{"compound": "bixbyite indium oxide", "space_group": "Ia-3", "system": "Zr–Mg complex (Zr_In–Mg_In), charge +1, spin 1/2, on the In site with 6 O at a mean 2.18 Å and the In site with 6 O at a mean 2.19 Å, about C1 symmetry, nucleus: In with 6 O at 2.12 to 2.29 Å, 2.29 Å from the atom with the most spin", "method": "PBEsol on HSE06 geometries", "¹¹⁵In nuclear quadrupole coupling constant [MHz]": 152, "net spin within the atom's Voronoi cell [electrons]": -0.004}